Simulation summary

Ca2 Hf3 Ir4 Zr1 [C222, no. 21] / LDA (remark: doubtful: it includes the strain energy of another functional's geometry) / energy of mixing from CaHf2Ir2 and CaZr2Ir2 in the I4/mmm structure 0.952 meV/atom